{"formula": "RbCuTe3", "sg": "C2/c", "xc": "r²SCAN", "density of states within about 0.4 eV of the Fermi level [states/eV per atom]": 0.344}
{"formula": "Sr2PdNi3Sn4", "sg": "P-4m2", "case": "neutral missing Sr atom, 30-atom cell", "xc": "HSE", "density of states within about 0.4 eV of the Fermi level [states/eV per atom]": 0.472}
{"formula": "YPt2Pd", "sg": "P4/mmm", "case": "Pt-site Al, 1 in 16", "xc": "HSE", "density of states within about 0.4 eV of the Fermi level [states/eV per atom]": 0.293}
{"formula": "ZrPd2Si2", "sg": "Cmc21", "xc": "r2SCAN+D3(BJ)-ATM", "density of states within about 0.4 eV of the Fermi level [states/eV per atom]": 0.377}
{"formula": "Hf3Zr2S8Te2", "sg": "P-3m1", "xc": "OFR2", "density of states within about 0.4 eV of the Fermi level [states/eV per atom]": 0.243}
{"formula": "Sr2RuCo3Ge4", "sg": "C222", "case": "Al substituting for Ge (next to 4 Co), 1 in 12", "xc": "r²SCAN", "density of states within about 0.4 eV of the Fermi level [states/eV per atom]": 0.537}
{"formula": "Ba2Mg17", "sg": "R-3m", "case": "K substituting for Ba, 1 in 4", "xc": "MS2", "density of states within about 0.4 eV of the Fermi level [states/eV per atom]": 0.506}
{"formula": "Hf4ZnInN2", "sg": "P-6m2", "case": "neutral antisite Hf on the Zn sublattice, 32-atom cell", "xc": "GGA-PBEsol", "density of states within about 0.4 eV of the Fermi level [states/eV per atom]": 0.449}
{"formula": "TiMo3Te8", "sg": "Pmm2", "case": "neutral missing Mo atom (site 2 of 3), 24-atom cell", "xc": "rVV10", "density of states within about 0.4 eV of the Fermi level [states/eV per atom]": 0.779}
{"formula": "MgLaSi2", "sg": "I41/amd", "xc": "GGA-PBEsol", "density of states within about 0.4 eV of the Fermi level [states/eV per atom]": 0.278}
{"formula": "RuIr2NiAl4", "sg": "P4mm", "case": "Ir-site Ag (14-fold site), 1 in 8", "xc": "HSE03", "density of states within about 0.4 eV of the Fermi level [states/eV per atom]": 0.214}
{"formula": "La2Ir4CuGa3", "sg": "P-4m2", "case": "neutral missing Ga atom (4-fold site), 30-atom cell", "xc": "GGA-PBEsol", "density of states within about 0.4 eV of the Fermi level [states/eV per atom]": 0.540}